r2SCAN predicts that tetragonal TiTaMo (space group I4mm) has a net moment of 0.0 μB per atom.